Calculated properties

[DFT (PBEsol)] DyAl2Si2 in P-3m1 (remark: not the ground state): ΔH_f = -0.42 eV per atom
[MACE-MPA-0 (machine-learned potential)] Na6OTe2 in P-3m1: ΔH_f = -1.05 eV per atom
[r2SCAN+SOC] MgNb2S4 in Pnnm (remark: doubtful: it includes the strain energy of another functional's geometry): ΔH_f = -1.47 eV per atom
[DFT (LDA)] Ba2AuCu in R3m (remark: doubtful: it includes the strain energy of another functional's geometry): ΔH_f = -0.31 eV per atom
[r2SCAN+SOC] tungsten diarsenide (WAs2) in C2/m (remark: doubtful: it includes the strain energy of another functional's geometry): ΔH_f = -0.06 eV per atom
[DFT (LDA)] SnGeTe3 in P-31m, 2D sheet, 1 monolayer: ΔH_f = -0.04 eV per atom
[AM05] BaMg2Bi2 in I4/mmm (remark: doubtful: it includes the strain energy of another functional's geometry): ΔH_f = -0.63 eV per atom
[r2SCAN+rVV10] Sr4Pt2Au in R-3m (remark: doubtful: it includes the strain energy of another functional's geometry): ΔH_f = -0.73 eV per atom
[DFT (r2SCAN)] ScAlTaNbO8 in Cm: ΔH_f = -3.28 eV per atom
[DFT (LDA)] strontium mononitride (SrN) in C2/m (remark: doubtful: it includes the strain energy of another functional's geometry): ΔH_f = -0.82 eV per atom
[DFT (PBEsol)] CdHgZn2Se4 in Pm: ΔH_f = -0.51 eV per atom
[DFT (LDA)] Ni2SSe3 in C2/m (remark: doubtful: it includes the strain energy of another functional's geometry): ΔH_f = -0.33 eV per atom
[DFT (PBEsol)] BaSr2Ag6 in P6/mmm: ΔH_f = -0.24 eV per atom
[DFT (PBEsol)] CaSn3Se4 in Pm-3m: ΔH_f = -0.85 eV per atom
[MACE-MPA-0 (machine-learned potential)] Mg3La3Au2In in P-62m: ΔH_f = -0.56 eV per atom
[hybrid DFT (HSE06)] alpha-tungsten diphosphide (remark: doubtful: it includes the strain energy of another functional's geometry): ΔH_f = -0.42 eV per atom